DFT results

Within r²SCAN, a (1 1 0)-oriented Ge₂C surface (space group I4₁/amd) (3.7 Å film) is found to have a mean nearest-neighbour (NN) spacing of 1.927 Å, a slab thickness between the outermost nuclei of 2.217 Å and a minimum interatomic distance of 1.847 Å. a (0 0 1)-oriented RuAsTe surface (space group P2₁/c) (8.8 Å film) was studied in r²SCAN, where its mean nearest-neighbour (NN) spacing equals 2.448 Å, its slab thickness between the outermost nuclei equals 7.280 Å and its minimum interatomic distance equals 2.325 Å. a (1 0 1)-oriented ordered Hf₀.₈Zr₀.₂Co surface (space group P4/mmm) (9.2 Å film) was studied in r²SCAN, where its mean nearest-neighbour (NN) spacing equals 2.613 Å, its slab thickness between the outermost nuclei equals 8.346 Å and its minimum interatomic distance equals 2.486 Å. The (001) surface of MoIr2 (space group I41/amd) (5.8 Å film) was studied in r²SCAN, where its mean nearest-neighbour (NN) spacing equals 2.695 Å, its slab thickness between the outermost nuclei equals 3.887 Å and its minimum interatomic distance equals 2.670 Å. a (112̄0)-oriented ordered ScTe₀.₅S₀.₅ surface (space group R3m) (3.8 Å film) was studied in r²SCAN, where its mean nearest-neighbour (NN) spacing equals 2.552 Å, its slab thickness between the outermost nuclei equals 3.196 Å and its minimum interatomic distance equals 2.449 Å. The (11-20) surface of CoPd (space group P-6m2) (6.6 Å film) was studied in r²SCAN, where its mean nearest-neighbour (NN) spacing equals 2.447 Å, its slab thickness between the outermost nuclei equals 5.474 Å and its minimum interatomic distance equals 2.317 Å. Within PBEsol, the (100) surface of Co2Al (space group Cmmm) (4.0 Å film) is found to have a mean nearest-neighbour (NN) spacing of 2.376 Å, a slab thickness between the outermost nuclei of 2.294 Å and a minimum interatomic distance of 2.289 Å. Within r²SCAN, a (1 0 1)-oriented Sr₃Co₂O₄Cl₂ surface (space group I4/mmm) (11.4 Å film) is found to have a mean nearest-neighbour (NN) spacing of 2.277 Å, a slab thickness between the outermost nuclei of 11.26 Å and a minimum interatomic distance of 1.856 Å. Within r²SCAN, a (112̄0)-oriented La₂NiCuO₆ surface (space group R3̄) (8.2 Å film) is found to have a mean nearest-neighbour (NN) spacing of 1.973 Å, a slab thickness between the outermost nuclei of 7.475 Å and a minimum interatomic distance of 1.808 Å. Within HSE06, the (010) surface of CdZnS2 (space group Cm) (3.9 Å film) is found to have a mean nearest-neighbour (NN) spacing of 2.311 Å, a slab thickness between the outermost nuclei of 2.595 Å and a minimum interatomic distance of 2.254 Å. Within r²SCAN, a (1 0 0)-oriented Y₃Cu₂ surface (space group Cmmm) (8.9 Å film) is found to have a mean nearest-neighbour (NN) spacing of 2.727 Å, a slab thickness between the outermost nuclei of 6.725 Å and a minimum interatomic distance of 2.508 Å. a (0 0 1)-oriented K₂HgSnSe₄ surface (space group I4̄2m) (10.4 Å film) was studied in HSE06, where its mean nearest-neighbour (NN) spacing equals 2.734 Å, its slab thickness between the outermost nuclei equals 9.765 Å and its minimum interatomic distance equals 2.484 Å. a (1 0 0)-oriented La₃Pt₃Ni surface (space group Imm2) (4.0 Å film) was studied in r²SCAN, where its mean nearest-neighbour (NN) spacing equals 2.710 Å, its slab thickness between the outermost nuclei equals 3.035 Å and its minimum interatomic distance equals 2.559 Å. a (1 1 0)-oriented Ti₃MoGa₂ surface (space group P4/mmm) (4.5 Å film) was studied in r²SCAN, where its mean nearest-neighbour (NN) spacing equals 2.677 Å, its slab thickness between the outermost nuclei equals 2.711 Å and its minimum interatomic distance equals 2.591 Å. Within r²SCAN, a (0 0 1)-oriented Ti₂TaCo₃ surface (space group Imma) (5.9 Å film) is found to have a mean nearest-neighbour (NN) spacing of 2.517 Å, a slab thickness between the outermost nuclei of 4.289 Å and a minimum interatomic distance of 2.408 Å. a (0 0 1)-oriented Ba₃Pd₂Zn₄ surface (space group C2/m) (8.8 Å film) was studied in r²SCAN, where its mean nearest-neighbour (NN) spacing equals 2.819 Å, its slab thickness between the outermost nuclei equals 6.630 Å and its minimum interatomic distance equals 2.545 Å. Within PBEsol, the (11-20) surface of CoNi2Zn (space group R-3m) (5.0 Å film) is found to have a mean nearest-neighbour (NN) spacing of 2.378 Å, a slab thickness between the outermost nuclei of 4.139 Å and a minimum interatomic distance of 2.308 Å. a (1 0 0)-oriented AgInS₂ surface (space group Pmn2₁) (6.2 Å film) was studied in r²SCAN, where its mean nearest-neighbour (NN) spacing equals 2.421 Å, its slab thickness between the outermost nuclei equals 4.793 Å and its minimum interatomic distance equals 2.352 Å. Within HSE06, a (1 0 0)-oriented ordered GaP₀.₄Sb₀.₆ surface (space group Imm2) (8.3 Å film) is found to have a mean nearest-neighbour (NN) spacing of 2.438 Å, a slab thickness between the outermost nuclei of 7.045 Å and a minimum interatomic distance of 2.324 Å. Within HSE06, a (1 0 0)-oriented In₄AlP₃Sb₂ surface (space group I4̄m2) (4.3 Å film) is found to have a mean nearest-neighbour (NN) spacing of 2.530 Å, a slab thickness between the outermost nuclei of 3.919 Å and a minimum interatomic distance of 2.476 Å. Within HSE06, the (100) surface of Ga2O3 (space group Pbcn) (7.4 Å film) is found to have a mean nearest-neighbour (NN) spacing of 1.885 Å, a slab thickness between the outermost nuclei of 5.767 Å and a minimum interatomic distance of 1.844 Å. The (110) surface of ScPtSn (space group F-43m) (6.7 Å film) was studied in r²SCAN, where its mean nearest-neighbour (NN) spacing equals 2.669 Å, its slab thickness between the outermost nuclei equals 4.703 Å and its minimum interatomic distance equals 2.602 Å. Within r²SCAN, a (0 0 1)-oriented BaSnBi₂ surface (space group Cmcm) (9.0 Å film) is found to have a mean nearest-neighbour (NN) spacing of 3.198 Å, a slab thickness between the outermost nuclei of 8.367 Å and a minimum interatomic distance of 3.046 Å. Within r²SCAN, a (112̄0)-oriented InSbSnS surface (space group R3m) (7.1 Å film) is found to have a mean nearest-neighbour (NN) spacing of 2.627 Å, a slab thickness between the outermost nuclei of 5.293 Å and a minimum interatomic distance of 2.542 Å.